DFT results

Formula & Space group & Functional & Mean density of states in a window of roughly ±0.2 eV centred on EF [states/eV per atom] & Mean Fermi velocity ⟨vF⟩ [10⁵ m/s] \\
\hline
HgZnBiCl & P3m1 & DFT (PBEsol) & 0.239 & 4.259 \\